DFT results

Crystal	System	Theory	Remark	d(Cl–La) of the new bond in the product [Å]
LaF<sub>3</sub>(0001)	ligand transfer F* + BCl3 → Cl* + BFCl2, which hands Cl to a top La atom (originally bonded to 9 F; already with 1 Cl in place of as many F), 1.33 nm² cell	r2SCAN+rVV10	other bonds change too	3.10